hexagonal lanthanum oxide (space group P-3m1), N–N defect pair (N_{O}–N_{O}), charge +1, spin 1/2, on the O site with 6 La at a mean 2.73 Å and the O site with 4 La at a mean 2.39 Å, about Cs symmetry, nucleus: La with 6 O at 2.33 to 2.86 Å and 2 N at 2.50 to 2.94 Å, 2.94 Å from the atom with the most spin; DFT-HSE06 (remark: this charge is never the stable one; the isotropic part lacks core polarization); ¹³⁹La Fermi contact hyperfine coupling: 21.5 MHz; b(¹³⁹La) (A∥ = a_iso + 2b): 14.7 MHz